formula & space group & system & theory & result \\
\hline
Zr2Hf3S6Se4 & #156 & under 1 GPa pressure & HISS & computed E_g 1.14 eV \\
Hg4CdMgTe6 & #156 & - & SevenNet-0 (machine-learned potential) & polycrystalline shear modulus in the Voigt-Reuss-Hill approximation 9.62 GPa; Hill-averaged Young's modulus 26.36 GPa; C11 49.92 GPa; C12 27.72 GPa; C13 24.51 GPa; C33 51.75 GPa \\
Zr2BTe & #194 & - & HSE06 & computed E_g 0.00 eV \\
Zr2As & #139 & +2% axial strain along [001] at fixed cross-section & PBEsol & average DOS within approximately ±0.2 eV of the Fermi level 0.603 states/eV per atom; ΔE vs. the undeformed cell 6.042 meV per atom; uniaxial stress (tension positive) 4.798 GPa \\
InGa4P3As2 & Imm2 & - & DD-RSH-CAM & computed E_g 1.79 eV \\
PdPt6Ti & #123 & -2% biaxial strain parallel to (001) & mTASK & average DOS within approximately ±0.2 eV of the Fermi level 0.766 states/eV per atom \\
InGa2 & I4/mmm & - & HSE06 & computed E_g 0.00 eV \\
NbAu3Te4 & #215 & -3% biaxial strain parallel to (110) & r²SCAN & static ε_r 11.3 \\
InNi4Sc & #65 & - & HSE06 & average DOS within approximately ±0.2 eV of the Fermi level 0.467 states/eV per atom \\
Mn4TiHf & #216 & - & PBEsol+SOC & computed E_g 0.00 eV \\
MgCa2Se3 & #164 & - & WC & computed E_g 2.07 eV \\
ZnBa2Te2F2 & #115 & - & PBEsol+D3 & formation enthalpy -2.37 eV/atom \\